{"compound": "monoclinic Ba2SrGa2O6", "space_group": "C2/m", "method": "DFT (PBEsol)", "remark": "doubtful", "direction-averaged hole mass m_h (harmonic mean) [m₀]": 1.402}